Computed values

* WSiO4 [I41md, #109]: PBEsol (remark: doubtful: the cell and its end members may not have kept one structure) energy of mixing from SiO2 and WO2 in the P42/mnm structure 196.7 meV/atom
* W3SiO8 [Immm, #71]: SOGGA (remark: doubtful: the cell and its end members may not have kept one structure) energy of mixing from SiO2 and WO2 in the P42/mnm structure 77.54 meV/atom